Simulation summary

When a copper substitutional on nickel in NiCoSi4 (space group P4/mmm) (substituted fraction x = 1/4) is calculated with MACE-MPA-0 (machine-learned potential), the substitution energy is 1.96 eV.